First-principles data

Crystal & Space group & Case & observed & Theory & Computed band gap [eV] \\
\hline
Ta7Ni & Im-3m & +2.25% biaxial strain in the (110) plane & - & MGGAC & 0.0 \\
In2O3 (indium(III) oxide) & Cmc21 & (001) in-plane biaxial strain of -3% & In2O3 (Ia-3): optical gap = 3.75 eV (undoped) & GW (G0W0@HSE06) & 3.5 \\